Task: estimate the DFT-r2SCAN result for trigonal KNa₂(IO₃)₃ [P3c1].
Answer: dh 26.0 pC/N, lowest eigenvalue of the piezoelectric strain tensor d_3jk (field along polar axis 3) -6.1 pC/N, highest piezoelectric charge constant in shear 34.3 pC/N and max. thickness-shear k² 15.3 %

Q: What does DFT-r2SCAN give for orthorhombic KHClF [Ima2]?
A: The dh is 5.6 pC/N, the lowest eigenvalue of the piezoelectric strain tensor d_3jk (field along polar axis 3) is -14.5 pC/N, the highest piezoelectric charge constant in shear is 33.1 pC/N and the max. thickness-shear k² is 12.1 %.

Task: estimate the DFT-r2SCAN result for rhombohedral sodium tantalum oxide NaTaO₃ [R3c].
Answer: dh 13.6 pC/N, lowest eigenvalue of the piezoelectric strain tensor d_3jk (field along polar axis 3) -5.7 pC/N, highest piezoelectric charge constant in shear 45.9 pC/N and max. thickness-shear k² 15.6 %

Q: What does DFT-r2SCAN give for tetragonal Li₂SrGeO₄ [I4̄2m]?
A: The dh is 0.0 pC/N, the highest piezoelectric charge constant in shear is 17.3 pC/N and the max. thickness-shear k² is 10.9 %.

Task: estimate the DFT-r2SCAN result for rhombohedral barium neodymium yttrium oxide Ba₃Nd₂Y₂O₉ [R32].
Answer: dh 0.0 pC/N, highest piezoelectric charge constant in shear 3.9 pC/N and max. thickness-shear k² 0.1 %

Q: What does DFT-r2SCAN give for trigonal SrMgSbH [P3m1]?
A: The dh is 25.2 pC/N, the lowest eigenvalue of the piezoelectric strain tensor d_3jk (field along polar axis 3) is -6.9 pC/N, the largest shear piezoelectric strain coefficient in any orientation is 40.0 pC/N and the max. thickness-shear k² is 17.2 %.

Q: What does DFT-r2SCAN give for monoclinic strontium cadmium zinc oxide Sr₃CdZn₅O₉ [Cc]?
A: The dh is 1.2 pC/N, the highest piezoelectric charge constant in shear is 33.0 pC/N and the max. thickness-shear k² is 24.3 %.

Task: estimate the r2SCAN+rVV10 result for hexagonal sodium tin bromide NaSnBr₃ [P6₃].
Answer: dh 134.3 pC/N, lowest eigenvalue of the piezoelectric strain tensor d_3jk (field along polar axis 3) 27.5 pC/N, highest piezoelectric charge constant in shear 36.6 pC/N and max. thickness-shear k² 7.0 %